Calculated properties

* dissociation of SiCl₂(C₂H₄) into SiCl(C₂H₄) and Cl in the gas phase: r2SCAN-D4//ωB97X-D3(BJ) (remark: not checked against measurements) BDE at 0 K 4.53 eV